DFT results

With r2SCAN+rVV10, we obtain for Sc2TeS2 (space group Immm, no. 71) a thermal pressure slope ∂P_th/∂T along a at 300 K of 1.4 MPa/K, a compressive thermal stress along b per unit temperature rise in a fixed cell at 300 K of 1.4 MPa/K and a c-axis thermal pressure coefficient at 300 K of 1.4 MPa/K.
With r2SCAN meta-GGA, we obtain for hexagonal InGaO3 (space group P6_3/mmc, no. 194) a thermal pressure slope ∂P_th/∂T along a at 300 K of 3.6 MPa/K, a compressive thermal stress along b per unit temperature rise in a fixed cell at 300 K of 3.6 MPa/K and a c-axis thermal pressure coefficient at 300 K of 2.5 MPa/K.